Simulation summary

FeCoAl4 (space group P4/mmm) by r2SCAN meta-GGA -> density 3.98 g/cm³, energy above competing phases 283 meV/atom, cohesive energy 4.02 eV/atom, states at Fermi level 0.63 per eV per atom
SmCr2Si2 (space group No. 123) by r2SCAN meta-GGA -> density 5.86 g/cm³, energy above competing phases 43 meV/atom, states at Fermi level 0.32 per eV per atom